First-principles data

cesium vanadium arsenide CsVAs2 [Fd-3m] by r2SCAN+D3(BJ)-ATM+SOC → electronic density of states near the Fermi level (within about 0.2 eV) 0.501 states/eV per atom
InGe2Te3 [P-3m1] by DFT-PBEsol → electronic density of states near the Fermi level (within about 0.2 eV) 0.350 states/eV per atom, G_VRH 26.60 GPa, Young's modulus (Voigt–Reuss–Hill average) 68.47 GPa, second-order elastic constant C11 88.86 GPa, second-order elastic constant C12 31.64 GPa, second-order elastic constant C13 41.29 GPa
TaZr3 intermetallic [Pmm2] by DFT-PBEsol → electronic density of states near the Fermi level (within about 0.2 eV) 1.139 states/eV per atom, Fermi velocity averaged over the Fermi surface 3.406 10⁵ m/s, Drude plasma energy ħω_p averaged over directions 4.794 eV, ρ × λ (directional average) 9.278 10⁻¹⁶ Ω m²
Mg3Y [Pm-3m] by DFT (LDA) → electronic density of states near the Fermi level (within about 0.2 eV) 0.903 states/eV per atom, Fermi velocity averaged over the Fermi surface 4.376 10⁵ m/s
ordered Sr0.5Ca0.5LiSn [P-3m1] by DFT-r2SCAN → electronic density of states near the Fermi level (within about 0.2 eV) 0.533 states/eV per atom, G_VRH 23.88 GPa, Young's modulus (Voigt–Reuss–Hill average) 57.49 GPa, Poisson's ratio (Hill) 0.204, vL (polycrystal) 4.071 km/s, speed of sound (shear waves, polycrystal) 2.483 km/s
silver cadmium vanadium telluride Ag2CdVTe4 [I-42m], uniaxially strained by -1.5% along [001], zero transverse strain by N12 → electronic density of states near the Fermi level (within about 0.2 eV) 0.381 states/eV per atom, DOS spin polarization near EF 97.94 %, maximum atom-resolved spin moment 1.087 μ_B, strain energy Es 1.248 meV per atom, axial stress under uniaxial loading (tensile positive) -0.773 GPa
zirconium carbide Zr3C [R-3c] by DFT-PBEsol → electronic density of states near the Fermi level (within about 0.2 eV) 0.887 states/eV per atom, G_VRH 62.92 GPa, Young's modulus (Voigt–Reuss–Hill average) 162.5 GPa, second-order elastic constant C11 217.2 GPa, second-order elastic constant C12 83.64 GPa, second-order elastic constant C13 84.26 GPa
aluminum boride AlB2 [P6/mmm] by rVV10 → electronic density of states near the Fermi level (within about 0.2 eV) 0.127 states/eV per atom
calcium indium germanide CaInGe [C2/m] by HSE03 → electronic density of states near the Fermi level (within about 0.2 eV) 0.250 states/eV per atom
MoNb2TaC4 [Pmmm] by r2SCAN+D3(BJ)-ATM → electronic density of states near the Fermi level (within about 0.2 eV) 0.397 states/eV per atom
dhcp Pd [P63/mmc], uniaxial strain ε = -0.8% along [11-20] by HSE12s → electronic density of states near the Fermi level (within about 0.2 eV) 0.973 states/eV per atom, Fermi velocity averaged over the Fermi surface 3.765 10⁵ m/s, strain energy Es -17.61 meV per atom, axial stress under uniaxial loading (tensile positive) 5.363 GPa
lutetium silicide LuSi [Cmcm] by DFT-PBEsol → electronic density of states near the Fermi level (within about 0.2 eV) 0.455 states/eV per atom